Calculated properties

## In2Al2SbAs2P in Pmm2
PW91 results
calculated minimum vertical band gap: 0.383 eV